Computed values

Q: What does r2SCAN+rVV10 give for a neutral Sr vacancy in SrCo2Zn3 (P6/mmm) (36-atom cell, from the pure elements)?
A: The defect formation energy is 1.3 eV.

Q: What does r2SCAN+D3(BJ)-ATM give for the neutral Zn_Hf defect in tetragonal HfPd5Zn (P4/mmm, No. 123) (28-atom cell, from the pure elements)?
A: The defect formation energy is 2.6 eV.

Task: estimate the HSE result for a neutral Ir vacancy (11-fold site) in ZrIr (P21/m) (32-atom cell, Ir-rich) (remark: doubtful: it includes the strain energy of another functional's geometry).
Answer: defect formation energy 2.6 eV

Q: What does HSE give for the neutral V_Cu defect (site 2 of 5) in hexagonal NiCu15 (P-6m2, No. 187) (48-atom cell, Cu-rich) (remark: doubtful: it includes the strain energy of another functional's geometry)?
A: The defect formation energy is 1.0 eV.

Q: What does r²SCAN give for a neutral Cu-on-Al antisite in Cu4Al3 (R-3) (28-atom cell, Al-rich)?
A: The defect formation energy is 0.3 eV.

Q: What does GGA-PBEsol give for the neutral V_Zn defect in tetragonal Y3PdZn2 (P4/mmm, No. 123) (24-atom cell, from the pure elements)?
A: The defect formation energy is 1.5 eV.

Task: estimate the LDA result for the neutral V_Ag defect in tetragonal BaAg2Al2 (I4/mmm, No. 139) (25-atom cell, from the pure elements) (remark: doubtful: it includes the strain energy of another functional's geometry).
Answer: defect formation energy 1.2 eV

Q: What does PET-MAD-S 1.6 (machine-learned potential) give for the neutral Hf_V defect in rhombohedral Hf2Ti2VN5 (R-3m, No. 166) (40-atom cell, from the pure elements)?
A: The defect formation energy is -1.4 eV.

Task: estimate the LAK result for the neutral B_i defect in trigonal PbBAsO5 (P31, No. 144) (24-atom cell, from the pure elements) (remark: doubtful: it includes the strain energy of another functional's geometry).
Answer: defect formation energy -0.7 eV

Q: What does GGA-PBEsol give for the neutral Zr_Hf defect (site 1 of 2) in tetragonal Hf2Zr2TiN5 (I4mm, No. 107) (50-atom cell, from the pure elements)?
A: The defect formation energy is -0.1 eV.

Task: estimate the MACE-MPA-0 (machine-learned potential) result for the neutral Ga_Rh defect (5-fold site) in tetragonal Y2Rh3GaGe4 (P-4m2, No. 115) (30-atom cell, from the pure elements).
Answer: defect formation energy 1.2 eV

Q: What does rSCAN give for a neutral Te vacancy (site 1 of 2) in PbSn2Te3 (Immm) (30-atom cell, from the pure elements) (remark: doubtful: it includes the strain energy of another functional's geometry)?
A: The defect formation energy is 2.2 eV.